With DFT-PBEsol, we obtain for Sn on the As site (SnAs) in modderite (CoAs) (1 in 16) (remark: doubtful: the average over energy may be far from the value at the Fermi level itself, and can even change the other way) a spin polarisation near the Fermi level of 5.61 %.